DFT results

| compound | system | theory | remark | result |
|---|---|---|---|---|
| A-type La₂O₃ | Zr substitutional on La, M_tot = 0 μ_B at q = +1, M_tot = 1 μ_B at q = 0, metastable state at q = +1 | r²SCAN | from an extrapolated curve; such values missed their lab check | energy released on relaxing charge state 0 from the equilibrium geometry of charge state +1 to its own 0.76 eV; SHR in charge state 0, from the geometry of charge state +1 23 |
| one Re atom on a free-standing 1H-WSe₂ monolayer with a top-bottom Se vacancy pair at the closest possible separation | at its adsorption site | r²SCAN+rVV10 | this method missed its lab check | absolute out-of-plane displacement from the sheet mid-plane 1.44 angstrom |
| H_O in a-GaZnO (Ga:Zn = 1:2) | total charge +1, r(H–Ga) = 1.62 Å, r(H–Zn) = 1.73 Å, r(H···O) = 2.72 Å to the nearest O | r²SCAN | a learned potential made the glass; this method's wavenumbers just missed their lab check | wavenumber of the stiffest harmonic H mode 1725 cm^-1; H Bader charge -0.43 e |
| isolated slab with 5 metal-atom layers built from bulk P21/c HfO₂ in the (111) orientation | with 1 adsorbed HCl per face in a 49 Å² surface unit cell | one-shot HSE06 on r²SCAN+rVV10 orbitals and geometries | this method missed its lab check; sensitive to the arrangement of H; the k-mesh can miss a band edge | bulk-referenced ionization potential (average of the two surfaces) 8.86 eV |
| wurtzite-type AlN with calcium substituted on 16.7% and titanium on 16.7% of the cation sites | (0001)-oriented film at -1% biaxial strain, single Al₃₂Ca₈Ti₈N₄₈ special quasirandom structure | r²SCAN | the same calculation in r2SCAN+rVV10 missed its lab check | kt² 4.7 % |
| gas-phase ion-pair formation e⁻ + C2HF3 → CHF=CF⁺ + F⁻ + e⁻ | parent molecule: trifluoroethylene | PBE0-D3(BJ)//ωB97X-D3(BJ) | not checked against measurements; a ground state's spin is unsure | 0 K thermochemical limit for the reaction 11.99 eV |
| ZnEt2 adsorbed on GaN(0001), with OH on three in four of the top Ga atoms and H2O on the rest | molecular adsorption, coverage 0.95 nm⁻² | r²SCAN+rVV10 | the slab has an unscreened polarization field; the surface is metastable, as it has a lower form | Q_Bader(adsorbate), net 0.04 e; adsorbate-induced shift of the vacuum level 0.44 eV |
| I-exchanged Si(111):H (one H per top Si atom) with 2.6 H per nm² converted to I | reaction H(surface) + 1/2 I2(g) → I(surface) + 1/2 H2(g), simulation cell with a 1.15 nm² cross-section parallel to the surface | HSE06//r²SCAN+rVV10 | r2SCAN+rVV10 missed its lab check on metals | mean differential reaction energy over the range from zero to this coverage -0.82 eV |
| adsorbate-free Rh(111) | Hf atom (in C6H18HfN3; bonded to 3 N, and to 3 Rh of the surface) of the adsorbed product of the step Hf(NMe2)4 → Hf(NMe2)3* + NMe2*, adsorption density 1.01 nm⁻² | r²SCAN on r²SCAN+rVV10 geometries | the product may have lower forms | Bader charge on Hf in the ground state 2.10 e; Bader charge of Hf with the core hole (hole charge included) 1.89 e; core-hole-induced increase in the adsorbate's Bader electron count (overestimates CT) 1.04 |
| clean molybdenum (110) surface | reaction MoO2Cl2 → MoO2Cl* + Cl* at a full inhibitor layer of hexafluoroacetylacetone (enol) (bound by Hhfac → C5HO2F6* + ½ H2; 2.6 per nm²), cell footprint 1.54 nm² | optB88-vdW//r²SCAN+rVV10 | not checked against measurements; the top may be a constrained point on the way into the layer | transition-state energy relative to the separated reactants 1.75 eV |
| monoclinic (P21/c) Hf0.5Zr0.5O2 with Al on 6.25% of the cation sites and Ta on 6.25% of the cation sites | stress-free, one quasi-random Hf14Zr14Al2Ta2O64 cell | r²SCAN+rVV10 | - | beta angle of the monoclinic unit cell 98.9 degrees; volume per cation site 34.17 Å3 |
| Au_Se in free-standing monolayer 2H-MoSe₂ | - | HSE06 | such values missed their lab check | E(+1/0) - E_VBM 0.70 eV; E_CBM - E(+1/0) 1.28 eV; vacuum-referenced (+1/0) charge transition level -5.02 eV; E(0/-1) - E_VBM 1.50 eV; E_CBM - E(0/-1) 0.47 eV; vacuum-referenced (0/-1) charge transition level -4.22 eV |